## monoclinic ZrO2 (P21/c), Al on Zr's site next to N on O's site, charge +3, spin 1/2, on the O site with 3 Zr at a mean 2.09 Å, about C1 symmetry, nucleus: Zr with 7 O at 2.07 to 2.31 Å, 3.23 Å from the atom with the most spin
PBEsol on HSE06 geometries results
remark: the isotropic part lacks core polarization
Zr-91 spin-dipolar hyperfine constant A_dip (A∥ = A_iso + 2A_dip): -3.71 MHz